Simulation summary

crystal & symmetry & method & remark & magnetic moment [μB per atom] \\
\hline
InSi$_2$Sb & P3 & r2SCAN+rVV10 & - & 0.00 \\
Mo$_2$SiO$_7$ & P1 & r2SCAN+rVV10 & the magnetic order is undecided & 0.04 \\
Ba2Sb2Te5 & P21 & HSEsol & - & 0.00 \\
CrN & F$\bar{4}$3m & DFT-r2SCAN & - & 1.06 \\
HfWO$_4$ & I$\bar{4}$m2 & DFT-r2SCAN & - & 0.00 \\
Be$_{13}$Si$_3$B$_6$C$_2$ & P1 & DFT-r2SCAN & - & 0.00 \\
ZrSi$_3$ & P4/mmm & DFT-r2SCAN & - & 0.00 \\
SrCaMoO$_5$ & Pna2$_1$ & DFT-r2SCAN & - & 0.00 \\
YCu5O4 & P-3m1 & DFT-r2SCAN & - & 0.00 \\
AgTiF$_6$ & P4/m & r2SCAN+rVV10 & - & 0.00 \\
Cu$_2$AgIn$_3$ & P31m & DFT-r2SCAN & - & 0.00 \\
Sr$_5$O$_3$ & Pmmn & DFT-r2SCAN & the magnetic order is undecided & 0.01 \\